crystal; space group; theory; result
W2Fe3Si; P63/mmc; r2SCAN+DMFT at 600 K with a fixed double counting; "visible light transmittance of a 10 nm metal film (DMFT) 16 %; Eg from paramagnetic DMFT optics 0.0 eV; DMFT optical conductivity integrated up to 0.5 eV, normalized to the band-structure value 88 %; absorption coefficient at a wavelength of 5000 nm from dynamical mean-field theory 33.0 per μm; DMFT reflectance at 5000 nm 86 %; DMFT solar absorptance of a flat surface 38.5 %"
Ba5Bi3O11(102) surface; Amm2; r2SCAN+rVV10; surface formation energy 0.46 J m⁻²
InTa2Se4; Imm2; r2SCAN+rVV10; "spin polarization of the current (negative for minority spin) 0.00 %; √⟨v_F²⟩ 3.42 10⁵ m/s; minimum plasma frequency over all directions 0.46 eV; electron mean free path–resistivity product λρ_0 37.2 10⁻¹⁶ Ω m²; resistivity–mean free path product along the most favorable axis 22.0 10⁻¹⁶ Ω m²; worst-axis ρλ product 699.4 10⁻¹⁶ Ω m²"
defect chalcopyrite cadmium gallium telluride; -; DD-r2SCANH with spin-orbit coupling; DD-r²SCANH Eg(min. direct) − Eg(fundamental) 0.04 eV